According to r2SCAN on r2SCAN+rVV10 geometries, a C atom (bonded to 2 H, C and Zn; one of 2 alike) of gaseous diethylzinc (ZnEt2) (single molecule in vacuum) has a Bader charge of C (ground state) of -0.32 e and a Bader charge of C (with the core hole, counting its charge) of -1.14 e.

At the r2SCAN on r2SCAN+rVV10 geometries level, a C atom (bonded to O and Co, and to Ni of the surface) of intact adsorbed Co(CO)3(NO) on clean NiSi(010) (Pnma setting, b the shortest axis) (adsorbate coverage of 0.89 per nm²) (remark: the thin slab distorts; the surface is metastable, as it has a lower form; partly dissociated, with a bond stretched by over 18%; a bond of the surface opens) shows a Bader charge of C (ground state) of 0.86 e, a Bader charge of C (with the core hole, counting its charge) of 0.22 e and an adsorbate's gain of Bader electrons with the core hole (which overstates the charge transfer) of 0.97.

According to r2SCAN on r2SCAN+rVV10 geometries, a C atom (in CH3Al; bonded to 3 H and Al) of reacted AlMe3 (split into CH3Al (on Co and Si) and 2 × CH3 (on Si)) on bare CoSi2(111), ending in a Si-Co-Si trilayer (coverage 0.91 per nm²) (remark: other products may be lower) has a Bader charge of C (ground state) of -0.70 e, a Bader charge of C (with the core hole, counting its charge) of -1.35 e and an adsorbate's gain of Bader electrons with the core hole (which overstates the charge transfer) of 0.53.

At the r2SCAN on r2SCAN+rVV10 geometries level, a C atom (in a molecule with no bond to the surface; bonded to 2 H, C and P) of intact adsorbed BuPO3H2 on amorphous SiO2 bearing 4.1 silicon-bound CH3 groups per square nanometer (adsorbate coverage of 0.69 per nm²) (remark: one small patch, and a learned potential made the glass) shows a Bader charge of C (ground state) of -0.62 e, a Bader charge of C (with the core hole, counting its charge) of -1.36 e and an adsorbate's gain of Bader electrons with the core hole (which overstates the charge transfer) of 0.06.